Calculated properties

Q: What does ωB97M-V//ωB97X-D3(BJ) give for the gas-phase dissociation RhCp(CO)(NCMe)⁺ → RhCp(NCMe)⁺ (rearranged) + CO (NCMe: acetonitrile) (remark: not checked against measurements; far from the other functionals)?
A: The reaction energy for dissociation at 0 K is 1.51 eV.